First-principles data

When a Zn atom (neighbours O at 1.86 and 1.97 Å; H at 1.57 Å; nearest metal Ga at 2.99 Å; 1.57 Å from the defect) at an O vacancy holding one H (charge -1; as H on metal; the missing O was bonded to 1 In and 2 Zn; nearest metals In at 1.7 Å, Zn at 1.8 Å, Zn at 1.9 Å, Zn at 2.5 Å and Zn at 3.2 Å) in amorphous InGaZnO4 of low density (5.24 g/cm³) is calculated with r2SCAN (remark: such values missed their lab check; a learned potential made the glass; metals trap two of the electrons, and in HSE06 such forms are almost never as stable as charge +1), the ⁶⁷Zn NQCC (C_Q) is 51.8 MHz and the EFG asymmetry parameter η is 0.54.